Calculated properties

[r²SCAN] NiCuSb2 (Pnnm), (010) surface, no spin: work function = 4.55 eV